First-principles data

- Al2.533Sb1.467C3 (R-3m, #166), random substitutional alloy: r2SCAN (remark: The cell didn't keep the structure that is given, since its atoms moved up to 1.2 Å from their sites, so its values are those of a distorted form) mean lengths of the given structures bonds (Al–C) 2.14 Å, mean lengths of the given structures bonds (Sb–C) 2.49 Å
- tetragonal PbTeO3, Pb vacancy defect: r²SCAN with HSE06 band edges (remark: further charges may be stable) unpaired electrons (charge +3) 1, unpaired electrons (charge +2) 2, unpaired electrons (charge -2) 0.00